DFT results

an m-ZrO2 (-101) slab in vacuum (P21/c, 10 cation layers) (bare) was studied in r2SCAN+rVV10 (remark: not checked against measurements), where its mean Bader charge of the cations in cation layer 1, counted inward from the surface and averaged over the two faces equals 2.59 e, its mean Bader charge of the cations in cation layer 2, counted inward from the surface and averaged over the two faces equals 2.66 e, its mean Bader charge of the cations in cation layer 3, counted inward from the surface and averaged over the two faces equals 2.67 e, its mean Bader charge of the cations in cation layer 4, counted inward from the surface and averaged over the two faces equals 2.68 e and its mean Bader charge of the cations in cation layer 5, counted inward from the surface and averaged over the two faces equals 2.67 e. a single Cu adatom on W(110) with 0.25 ML Pd substituted into the top layer was studied in transition-state theory on PBEsol with r2SCAN+rVV10's prefactor (remark: not checked against measurements; the added element's arrangement is assumed), where its jump rate per path along the easiest diffusion direction at 25 °C equals 16000 s⁻¹, its jump rate per path along the easiest diffusion direction at 100 °C equals 660000 s⁻¹, its jump rate per path along the easiest diffusion direction at 250 °C equals 4.6e+07 s⁻¹ and its jump rate per path along the easiest diffusion direction at 400 °C equals 4.9e+08 s⁻¹. Within r2SCAN+rVV10, the reaction H* + H* → H2(g) (recombinative desorption) at the two atoms of the upper terrace's last dimer (Si-H and Ge-H) on stepped Si(001)-(2×1) (rebonded SB steps, otherwise clean) (4.73 nm² cell) (remark: this method missed its lab check on barriers; the steps were kept buckled, though a level form with spins is lower in some methods) is found to have an activation barrier of 2.17 eV. the aqueous conversion of [Cd(H2PO4)(H2O)5]⁺ (octahedral, singlet, ligand bound by 1 phosphoryl O, protonated at phosphoryl O ×2) to [Cd(H2PO4)(H2O)4]⁺ (octahedral, singlet, ligand bound by 2 phosphoryl O, protonated at phosphoryl O ×2) (balanced by liquid water; ligand, in any protonation state: phosphate) was studied in LC-ωPBE-D3(BJ)/SMD//B3LYP-D4 with no outer waters (remark: not checked against measurements), where its standard Gibbs energy change at 25 °C equals 4.2 kJ mol⁻¹. the abstraction InCl3(g) + SiH3(g) → InCl2(g) + SiH3Cl(g) was studied in r2SCAN-D4//ωB97X-D3(BJ) (remark: the same calculation in ωB97M-V missed its lab check on activation energies), where its enthalpic barrier at 298 K from infinitely separated reactants along the doublet reaction path equals -38.0 kJ mol⁻¹. Within hybrid DFT (HSE06), Mo on S's site beside a vacancy of S across the layer in free-standing monolayer 2H-MoS2 (remark: not checked against measurements) is found to have a ΔE_f(D⁰) with bcc Mo and α-S reservoirs of 8.00 eV, a neutral defect formation energy (Mo-rich) of 5.08 eV and a neutral defect formation energy (S-rich) of 10.93 eV. the reaction of adsorbed Ta(CH3CH(CH2)CH3)I4 with adsorbed H to give adsorbed TaI4 and CH3CH(CH3)CH3 on Al-terminated Al3Ta(110) was studied in RPBE//rev-vdW-DF2, where its E_a relative to separately adsorbed reactants equals 0.30 eV. An O atom (in C3H7O; bonded to C, and to Si of the surface) of reacted acetone (turned into C3H7O (with H from the slab, on Si)) on silicon (100) surface in the 2×1 reconstruction with one hydrogen atom bonded to each dimer atom (coverage 0.85 per nm²) was studied in r2SCAN+rVV10 (remark: other products may be lower), where its O-C bond distance equals 1.44 Å, its distance from adsorbate O to the bonded surface Si atom equals 1.65 Å and its height z (z = 0 at the top heavy atom of the adsorbate-free surface) equals 1.6 Å.